According to LAK on r2SCAN geometries, a Zn atom (bonded to 4 O; 3.16 Å from the defect) at interstitial H (charge -1; as H on metal; nearest metals Zn at 1.7 Å, Zn at 1.7 Å, Zn at 3.2 Å, Ga at 3.3 Å and Ga at 3.3 Å) in gallium zinc oxide (amorphous, 1 Ga per 1 Zn) (remark: such values missed their lab check; a learned potential made the glass; usually not the lowest form at this charge) has a ⁶⁷Zn NMR quadrupolar coupling parameter C_Q of 16.4 MHz. At the HSE06 level, B on Si's site next to Pt on Si's site in diamond cubic Si in Fd-3m (in its lowest form at each charge) shows a (0/-1) charge transition level above the VBM at -1.5% hydrostatic volume change of 0.707 eV, a (0/-1) charge transition level above the VBM at +1.5% hydrostatic volume change of 0.734 eV, a charge transition level ε(0/-1) relative to the VBM at -2% biaxial strain in the (001) plane, most favorable defect orientation of 0.414 eV, a charge transition level ε(0/-1) relative to the VBM at +2% biaxial strain in the (001) plane, most favorable defect orientation of 0.515 eV, a defect level E(0/-1) − Ev in the most stable orientation, uniaxially stressed along [110] to -1% strain of 0.609 eV and a defect level E(0/-1) − Ev in the most stable orientation, uniaxially stressed along [110] to +1% strain of 0.644 eV. At the PBEsol level, an isolated Au adatom at a close-packed step edge of Ta(110) (remark: the same calculation in r2SCAN+rVV10 missed its lab check on barriers; a lower route may have been missed) shows an activation energy for hopping down over the step edge, starting at the upper edge of 0.439 eV. According to HSE06 ΔSCF on HSE06+D3(BJ) geometries, a Hf atom (bonded to 1 F at 1.91 Å and 6 O at 2.00 to 2.70 Å; bonded to the added F; 3.2 Å into the amorphous HfO2 from the interface) at an O dangling bond (backed by one Hf) with F in place of the O (charge 0; 1.5 Å into the amorphous HfO2 from the interface) in a stack of a-HfO2 on monolayer WS2 (remark: atoms' shifts narrowly missed their lab check; one small model of the interface; the frozen core made Hf's shifts 21% too large in test molecules) has a Hf 4f core-level shift with respect to the mean binding energy in the interior of a-HfO2 without the defect of 0.33 eV. According to PBEsol, interstitial Si (Si_i) in rhombohedral perovskite LaAlO3 (at the global minimum of its migration energy profile) (remark: rough, as the host's stress is far from linear; depends on the cell's size; a rival form or path lies close; not checked against measurements) has a relaxation volume of the defect with charge +4, electron chemical potential at the VBM of 26.9 Å3 and a V_rel (q = +4, EF = CBM) of 22.2 Å3. According to rev-vdW-DF2, Si2Cl6 adsorbed on Ni/Si-terminated NiSi(111) precovered with 1.3 iPr-amd per nm² (1.54 nm² cell, iPr-amd: N,N'-diisopropylacetamidinate) has a q_Bader(ads) of -0.04 e, a ΔΦ (after minus before adsorption) of 0.18 eV and an upper end of the adsorbate's harmonic vibrational spectrum of 591 cm-1. At the harmonic transition-state theory on r2SCAN+rVV10//rev-vdW-DF2 level, the reaction Al(iPr-amd)(C2H5)2* → Al(iPr-amd)(C2H5)* + C2H5* on Al-terminated NiAl(100) (iPr-amd: N,N'-diisopropylacetamidinate) (remark: the same calculation in rev-vdW-DF2 missed its lab check on barriers; a bond is so stretched that an adsorbate may be little more than its pieces) shows a log10(kf/s⁻¹) at 200 °C of 9.0, a log10(kf/s⁻¹) at 300 °C of 9.6 and a log10(kf/s⁻¹) at 400 °C of 10.0. According to r2SCAN, a Ga atom (bonded to 4 O; 3.76 Å from the defect) at an O vacancy (charge 0; the missing O was bonded to 1 In and 2 Ga; nearest metals Ga at 1.5 Å, Ga at 1.7 Å, In at 2.7 Å, Ga at 3.3 Å and Zn at 3.6 Å) in amorphous In-Ga-Zn oxide (In:Ga:Zn = 3:2:1) (remark: such values missed their lab check; a learned potential made the glass) has a ⁷¹Ga quadrupole coupling constant (C_Q) of 17.9 MHz and an EFG tensor asymmetry of 0.19. At the ωB97X-D3(BJ) level, the encounter complex in the gas-phase protolytic reaction of GeCl(OH)3 with H2O yielding Ge(OH)4 and HCl (spin multiplicity 1) shows an entropy relative to the separated reactants at 298 K and 1 bar of -136.3 J/(mol K) and a Hirshfeld charge of the first reactant fragment of -0.05 e. At the r2SCAN level, interstitial Fe in TaN in P-6m2 (remark: not checked against measurements) shows a solution energy of Fe relative to bulk Fe of 7.51 eV. According to r2SCAN on HSE06 geometries, Mo incorporated on the Sn sublattice (Mo_Sn) in tetragonal rutile SnO2 (charge +1, spin 1/2, about D2h symmetry, nucleus: Sn with 6 O at 2.05 to 2.10 Å, 3.21 Å from the atom with the most spin, mean of 2 alike) has an integrated spin magnetization in the atom's Voronoi volume of 0.021 electrons. According to rev-vdW-DF2, the reaction Si2Cl6* → SiCl2SiCl3* + Cl* on Si-terminated IrSi(011) (axes b < a < c) precovered with 3.8 PF3 per nm² (lateral cell area: 1.57 nm²) (remark: this method missed its lab check on clean surfaces' barriers; the saddle has no imaginary mode on a rigid slab; the saddle is mainly another motion than the bond's breaking) has a reaction barrier measured from the adsorbed reactant of 1.38 eV, a transition-state energy relative to the gas-phase reactant of 0.87 eV and a transition-state destabilization relative to the clean surface, both energies referenced to the gas (positive = less stable) of 0.75 eV. At the r2SCAN+rVV10 on rev-vdW-DF2 geometries level, an ordered monolayer of the amine C18H39N (R-NH2 → RNH2*, R = octadecyl) on bare rutile GeO2(110) (remark: not checked against measurements; sensitive to the slab's thickness; a small difference, which magnifies errors) shows a differential reaction energy per molecule from 2.80 to 3.74 molecules/nm² (negative = favorable) of -2.3 eV. According to r2SCAN, an O atom (bonded to 1 In and 2 Ga; 3.20 Å from the defect) at an O vacancy (charge +2; the missing O was bonded to 1 In and 2 Ga; nearest metals Ga at 2.1 Å, In at 2.3 Å, Ga at 2.4 Å, Ga at 3.0 Å and In at 3.5 Å) in amorphous In-Ga oxide (In:Ga = 1:1) (remark: such values missed their lab check; a learned potential made the glass) has a ¹⁷O quadrupolar coupling constant C_Q of 5.06 MHz and an EFG tensor asymmetry of 0.74. At the r2SCAN level, a defect pair of N incorporated on the O sublattice and N incorporated on the O sublattice (N_O–N_O) in cubic Y2O3 in Ia-3 (lowest-energy structure taken separately for each charge) (remark: the supercell may bias an open shell's anisotropy; not checked against measurements) shows a lowest principal value of the elastic dipole tensor for q = +2, EF = E_VBM (positive = expansive) of 0.7 eV, a second-largest principal value of the elastic dipole tensor Pij at q = +2 with the Fermi level at the valence band edge (positive sign for expansion) of 6.6 eV and a P_max(q = +2, EF = E_VBM), largest eigenvalue of the elastic dipole tensor (positive = expansion) of 11.3 eV. According to r2SCAN+rVV10, initially clean GaAs(110) after adsorption of 17.7 Cl atoms per nm² (A = 1.35 nm² per surface cell) (remark: a rebuilt layer, which a real surface needn't reach) has a mean Bader charge before the modification, lifted surface As bonded to 4 Cl of the added atoms of -0.63 e and an average Bader charge after modification on lifted surface As bonded to 4 added Cl of 1.38 e. At the r2SCAN+rVV10//rev-vdW-DF2 level, MoO2Cl2* → MoO2Cl* + Cl* on Mo(321) precovered with 12.6 NH/nm² (lateral cell area: 1.11 nm²) (remark: the same calculation in rev-vdW-DF2 missed its lab check on clean surfaces' barriers; a bond is so stretched that an adsorbate may be little more than its pieces; it may split as it lands; the saddle has no imaginary mode on a rigid slab) shows a reaction barrier measured from the adsorbed reactant of 0.10 eV. According to HSE06-D3(BJ)//r2SCAN+rVV10 with a ωB97M-V cluster correction, the etch step (*Ge)GeF3 + HCl(g) → *GeH + GeClF3(g) (HCl breaking the last Ge-Ge back bond; once the site has reacted with 2 F2) on F/Ge(100)-(2×1) with F-Ge-Ge-F dimers (1.28 nm² slab model) (remark: not checked against measurements; may include the relief of strain in an etched pit; other bonds change too) has a ΣE(isolated products) − ΣE(isolated reactants) of 1.36 eV and a reaction energy from separated reactants to adsorbed products of 0.77 eV. According to rev-vdW-DF2, the reaction Ti(N(CH3)2)2Cl2* → Ti(CH3NCH2)(N(CH3)2)Cl2* + H* on Al-terminated Al3Ti(110) precovered with 17.1 H per nm² (1.4 nm² cell) (remark: this method missed its lab check on clean surfaces' barriers; the barrier may be far too high, as the path may not begin at the reactant's lowest pose; the layer rearranges into a higher form than its reference, and a lower one may exist; the search may have missed a lower arrangement of the layer; the barrier may be too low, as DFT didn't follow the whole path) has a transition-state energy relative to the gas-phase reactant of -0.07 eV and a transition-state destabilization relative to the clean surface, both energies referenced to the gas (positive = less stable) of 0.49 eV. At the PBEsol on r2SCAN+rVV10 geometries level, a free-standing (101) film of 6 cation layers cut from tetragonal (P42/nmc) Hf0.5Zr0.5O2 (indexed on a 3.6 × 3.6 × 5.2 Å cell, Hf and Zr in alternate planes, with 2 H2O taken up on each face, doped with 1 Ge for Hf per 45 Å² cell, dopants in the middle layers) (remark: not checked against measurements; sensitive to the arrangement of H; its sign can depend on which middle layer the dopants took) shows a vacuum-level step of the doped film minus that of the undoped film (each as the originally higher-level face minus the other) of -0.08 eV. According to HSE06, a defect pair of a vacancy on the Ga sublattice and a Zn-on-Ga antisite (V_Ga–Zn_Ga) in monoclinic InGaZnO4 in P2/m (cation-ordered structure, total magnetic moment 1 μB for q = -1 and 0 μB for q = -2) (remark: one charge is never the lowest (negative U); the spin is unsure; the pair isn't bound at some charges) has an E(2-/-) - E_VBM of 2.26 eV and an E_CBM - E(2-/-) of 0.76 eV. At the RPBE//rev-vdW-DF2 level, the reaction Al(N(CH3)2)(acac)* → Al(N(CH3)2)* + acac* on Al-terminated Ni2Al3(10-11) (acac: acetylacetonate) (remark: this method puts whole depositions too far uphill) shows a reaction energy at infinite separation of the adsorbed species of 0.26 eV. According to HSE06 on r2SCAN+rVV10 geometries, wurtzite Al0.75Sc0.25N with Si on 4.17% of the cation sites and C on 4.17% of the anion sites (stress-free, one Al34Sc12Si2C2N46 SQS, homogeneous ferroelectric reversal along the path through the layered-hexagonal nonpolar reference) has a calculated band gap (at the transition state) of 3.1 eV. At the HSE06 level, B incorporated on the O sublattice (B_O) in B-Nb2O5 (8f site, CN = 2 (Nb), mean bond length 1.94 Å, with elemental-phase reservoirs) (remark: a lower state may be missing; not checked against measurements) shows a formation energy in the +4 charge state with the Fermi level at the valence band maximum of -9.81 eV.